Calculated properties

tetragonal Sc5PtAg4 (P4/mmm, #123); r2SCAN (remark: doubtful); electronic density of states near the Fermi level (within about 0.2 eV) 0.739 states/eV per atom